Calculated properties

We ran optPBE-vdW on B₂NP (Pmn2₁) and found that its harmonic average of the effective mass of holes over crystal directions is 0.382 m_0.

When HgAl₂SeTe₃ (P1) is calculated with DFT-PBEsol, the harmonic average of the effective mass of holes over crystal directions is 0.274 m_0, the VRH shear modulus G is 17.73 GPa, the E_Hill is 44.74 GPa, the VRH Poisson's ratio is 0.262 and the isotropic aggregate VP is 3.118 km/s.

When Ag₃SbS₂Se₂ (C2) is calculated with r²SCAN+D4 (remark: doubtful: the gap is so narrow that the bands may be inverted), the harmonic average of the effective mass of holes over crystal directions is 0.186 m_0.

When Cu₂ZnBr₄ (I4̄2m) is calculated with SCAN+rVV10, the harmonic average of the effective mass of holes over crystal directions is 1.080 m_0.

We ran HISS on CuAgCdSnS₂Te₂ (C2) (remark: doubtful) and found that its harmonic average of the effective mass of holes over crystal directions is 0.300 m_0.

When LiO₄Cl (I4̄2m) is calculated with OFR2 (remark: doubtful), the harmonic average of the effective mass of holes over crystal directions is 4.401 m_0.

When Cs₃CuF₆ (P1̄) is calculated with LDA+U (remark: doubtful), the harmonic average of the effective mass of holes over crystal directions is 1.856 m_0.

When InAlGaP3 (Cc) is calculated with DFT (LDA), the harmonic average of the effective mass of holes over crystal directions is 0.231 m_0.

When ordered Rb₂S₀.₅Se₀.₅ (R3̄m) is calculated with DFT-PBEsol (remark: doubtful), the harmonic average of the effective mass of holes over crystal directions is 2.606 m_0.

We ran PBEsol+D3(BJ) on InSiCN (P3m1) and found that its harmonic average of the effective mass of holes over crystal directions is 0.524 m_0.

We ran DFT-PBEsol on GaNbO₄ (gallium orthoniobate) (I4̄m2) and found that its harmonic average of the effective mass of holes over crystal directions is 1.234 m_0, its VRH shear modulus G is 47.94 GPa, its E_Hill is 132.1 GPa, its c11 is 329.8 GPa and its c12 is 137.2 GPa.

When Rb₂CdO₂ (I4/mmm) is calculated with DFT-r2SCAN, the harmonic average of the effective mass of holes over crystal directions is 2.105 m_0.

We ran DFT-r2SCAN on K2MgZnSTe2 (Cm) (remark: doubtful) and found that its harmonic average of the effective mass of holes over crystal directions is 0.578 m_0.

We ran DFT-PBEsol on Cs₂MgI₃Cl (Immm) (remark: doubtful) and found that its harmonic average of the effective mass of holes over crystal directions is 3.737 m_0.

We ran DFT-r2SCAN on RbNiBiF₆ (P3) (remark: doubtful) and found that its harmonic average of the effective mass of holes over crystal directions is 8.273 m_0.

We ran HLE17 on CdHg₂Te₃ (Cmc2₁) (remark: doubtful: the gap is so narrow that the bands may be inverted) and found that its harmonic average of the effective mass of holes over crystal directions is 0.086 m_0.

When Sc₂ZnGeO₆ (R3̄) is calculated with DFT-r2SCAN (remark: doubtful), the harmonic average of the effective mass of holes over crystal directions is 3.532 m_0.

We ran DFT-PBEsol on ordered Cs₀.₅Rb₁.₅S (P4̄m2) and found that its harmonic average of the effective mass of holes over crystal directions is 2.083 m_0, its VRH shear modulus G is 7.27 GPa, its E_Hill is 19.09 GPa, its c11 is 26.38 GPa and its c12 is 14.28 GPa.

When Ag₂HgGeTe₄ (I4̄2m) is calculated with DFT-HSE06 (remark: doubtful: the gap is so narrow that the bands may be inverted), the harmonic average of the effective mass of holes over crystal directions is 0.079 m_0.

When LiZrIrSi (F4̄3m) is calculated with vdW-DF-cx, the harmonic average of the effective mass of holes over crystal directions is 0.670 m_0.

We ran TASK on In2SbP (P-4m2) and found that its harmonic average of the effective mass of holes over crystal directions is 0.102 m_0.

When LiTlS (P3m1) is calculated with DFT (LDA), the harmonic average of the effective mass of holes over crystal directions is 0.364 m_0.

When CaPbHf₂O₆ (Imm2) is calculated with BLYP, the harmonic average of the effective mass of holes over crystal directions is 1.847 m_0.

We ran DFT-PBEsol on MgAl2Te4 (I-4) and found that its harmonic average of the effective mass of holes over crystal directions is 0.378 m_0, its VRH shear modulus G is 15.34 GPa, its E_Hill is 39.04 GPa, its c11 is 41.16 GPa and its c12 is 17.38 GPa.

When Ba₂YAuO₆ (Fm3̄m) is calculated with DFT-PBEsol (remark: doubtful), the harmonic average of the effective mass of holes over crystal directions is 2.552 m_0.

We ran DFT-r2SCAN on AlIn₃AsSb₃ (Cm) and found that its harmonic average of the effective mass of holes over crystal directions is 0.078 m_0, its ω_max(Γ) of the simulation cell is 319.5 1/cm and its In₄AsSb₃–Al₄AsSb₃ mixing energy (I4̄2m endmembers as reference) is 2.590 meV atom⁻¹.

When LaBr₂I (R3̄m) is calculated with vdW-DF-cx, the harmonic average of the effective mass of holes over crystal directions is 1.080 m_0.

We ran SCAN+rVV10 on KCsLiVTe₄ (I4̄) and found that its harmonic average of the effective mass of holes over crystal directions is 1.352 m_0.

We ran DFT-r2SCAN on Tl₆MoO₁₂ (R3̄) and found that its harmonic average of the effective mass of holes over crystal directions is 3.030 m_0.

When ordered Mg₀.₇₅Cd₀.₂₅At₂ (I4̄2m) is calculated with rVV10 (remark: doubtful), the harmonic average of the effective mass of holes over crystal directions is 0.562 m_0.

When SrZn2O3 (Immm) is calculated with PBEsol+U, the harmonic average of the effective mass of holes over crystal directions is 1.061 m_0.

When Cs₂KRhCl₆ (Fm3̄m) is calculated with DFT-PBEsol, the harmonic average of the effective mass of holes over crystal directions is 3.557 m_0, the VRH shear modulus G is 10.32 GPa, the E_Hill is 26.73 GPa, the c11 is 49.87 GPa and the c12 is 7.58 GPa.